Calculated properties

When an atomically thin sheet of BiSbSeTe2 (space group R3m) (1L) is calculated with LAK (remark: doubtful), the electron affinity is 4.06 eV.
We ran PBEsol+D3(BJ) on the (0001) beta-N4Si3 surface (thickness t = 7.3 Å) and found that its electron affinity is 3.88 eV. Measurements on N4Si3 (amorphous) find an electron affinity of 2 eV.